r²SCAN+SOC predicts that Ag$_{Au}$ in Nb$_{3}$Au$_{2}$ in I4/mmm (1 in 10) has a substitutional energy of 0.73 eV. MACE-MPA-0 (machine-learned potential) predicts that Pt$_{Ni}$ in TiNiP in Pnma (1 in 8) has a substitutional energy of 0.54 eV.